Crystal & Space group & Theory & avg. NN distance at the In site (11 neighbors) [Å] \\
\hline
InPb & C2/m & DFT-PBEsol & 3.371 \\